Simulation summary

compound  space group  system  theory  remark  highest optical phonon frequency at Γ [cm-1]
Ti4MoCu3  P4/mmm  -  GGA-PBEsol  without LO-TO splitting  281
Zr3C  Immm  -  HSE  without LO-TO splitting  593
W2MoGeC4  P3m1  -  PET-OMat-S (machine-learned potential)  without LO-TO splitting  698
BAl4As5  I-4  -  r²SCAN  without LO-TO splitting  554
LaCoCd5  P4/mmm  in the LaCoIn5 lattice  PET-OMat-S (machine-learned potential)  without LO-TO splitting  170
HfSiCSn  R3m  -  GGA-PBEsol  without LO-TO splitting  854
Ba2Ca2IBr7  Cm  -  rVV10  without LO-TO splitting  199
CsRbK2Br4  P2/m  -  HSE  without LO-TO splitting  117